DFT results

| Formula | Functional | d_min(adatom–As) at the lowest-energy adsorption site [angstrom] | Height above the topmost atom of the clean surface at the most stable adsorption site [angstrom] | Bader charge at the lowest-energy site [e] | Unsigned Hirshfeld spin moment of the adatom in its ground-state adsorption site [μ_B] |
|---|---|---|---|---|---|
| individual Zn atom on an uncovered InAs(110) substrate | r²SCAN+rVV10 | 2.54 | 0.65 | 0.21 | 0.00 |